DFT results

* MoSbBr (P-6m2): PBE+D3(BJ) N(E) within ~0.2 eV of EF 1.026 states/eV per atom
* Sn₂Si₃Ge₅ (R3m), -1.5% axial strain in the [1-100] direction: RPBE N(E) within ~0.2 eV of EF 0.050 states/eV per atom
* K₂Zn₆O₇ (P4₂/mnm), (001) in-plane biaxial strain of -1.6%: DFT-PBEsol E_strain 3.245 meV/atom, avg. in-plane stress (+ = tension) -2.319 GPa
* PdNi₃Si₄ (Pm), +1.5% (001) biaxial strain, out-of-plane dimension fixed: PET-OMat-S (machine-learned potential) E_strain 6.267 meV/atom, avg. in-plane stress (+ = tension) 4.990 GPa
* HfNbGe₂Si₂ (C2): DFT-PBE unit-cell edge length a 5.048 Å, b-axis lattice constant 8.680 Å, unit cell dimension c 5.125 Å, mass density 8.030 g/cm³, mean nearest-neighbour distance 2.644 Å, angle β between the conventional lattice vectors a and c 119.5 °
* fluorite-type silicon dioxide: PBE+D2 calculated Eg 2.08 eV; vs expt.: SiO2 (amorphous, fused silica): band gap = 8.7 eV
* Hf₂Al₃C₄ (P6₃/mmc): LAK N(E) within ~0.4 eV of EF 0.091 states/eV per atom
* trigonal K₃NaSe₂O₈, +3% axial strain in the [1-100] direction: rVV10 (remark: doubtful) harmonic mean of the directional hole effective masses 4.071 mₑ
* GaB2N2P (Amm2): rVV10 (remark: doubtful) harmonic mean of the directional hole effective masses 0.825 mₑ
* HfZrO4 (Pmmn), +2.4% biaxial strain in the (001) plane, other dimensions held: DFT-PBE (remark: doubtful) harmonic mean of the directional hole effective masses 1.450 mₑ
* CaGa₄O₇ (C2/c), (001) in-plane biaxial strain of -1%: DFT-PBE CBM effective mass 0.36 mₑ
* B₂NP (R3m): MS2 harmonic mean of the directional hole effective masses 0.330 mₑ
* HfSnSe₄, ultrathin sheet: DFT-PBEsol WF 5.81 eV
* Li₂BiNbO₆ (R-3): PET-OMAD-S (machine-learned potential) Hill-averaged shear modulus GH 71.01 GPa, Hill-averaged Young's modulus 177.6 GPa, single-crystal elastic constant C11 207.9 GPa, single-crystal elastic constant C12 47.85 GPa, single-crystal elastic constant C13 89.17 GPa, single-crystal elastic constant C33 203.1 GPa
* RuCo₃Si₄ (R3), (0001) in-plane biaxial strain of -0.75%: DFT-PBE magnetic moment 0.12 μB/atom
* TiNiSi₂ (P4/mmm), (001) in-plane biaxial strain of +1%: PET-OMat-S (machine-learned potential) volume per atom 12.9 Å^3/atom